Calculated properties

CsGaBr6 (P1) by evGW0@r²SCAN => theoretical smallest direct gap 5.489 eV